Computed values

## carbon (Fd-3m), substitutional O atom next to a substitutional Sn atom, charge -1, spin 1/2, about C1 symmetry, nucleus: C with 4 C at 1.52 to 1.55 Å, 2.28 Å from the atom with the most spin
HSE06 results
¹³C hyperfine tensor eigenvalue with the smallest absolute value: 50.0 MHz
middle principal component of the carbon-13 HFC tensor (ordered by magnitude): 50.1 MHz
¹³C hyperfine principal value A<sub>zz</sub> (largest in magnitude): 65.2 MHz
core contribution to A<sub>iso</sub>(¹³C): -3.89 MHz

## 4H-carborundum, Si-site Mg next to the C self-interstitial, 4H polytype, charge +1, spin 1/2, on the quasi-cubic site of Si, about Cs symmetry, nucleus: C with 4 Si at 1.87 to 1.90 Å, 4.27 Å from the atom with the most spin, mean of 2 alike
HSE06 results
¹³C hyperfine tensor eigenvalue with the smallest absolute value: 9.44 MHz
middle principal component of the carbon-13 HFC tensor (ordered by magnitude): 9.52 MHz
¹³C hyperfine principal value A<sub>zz</sub> (largest in magnitude): 14.6 MHz
core contribution to A<sub>iso</sub>(¹³C): -1.53 MHz

## cubic boron nitride, N-site C next to N-site C, charge +1, spin 1/2, about C2v symmetry, nucleus: C with 3 B at 1.57 to 1.59 Å, part of the defect and with the most spin, mean of 2 alike
HSE06 results
¹³C hyperfine tensor eigenvalue with the smallest absolute value: -13.5 MHz
middle principal component of the carbon-13 HFC tensor (ordered by magnitude): -21.6 MHz
¹³C hyperfine principal value A<sub>zz</sub> (largest in magnitude): 51.1 MHz
core contribution to A<sub>iso</sub>(¹³C): -21.2 MHz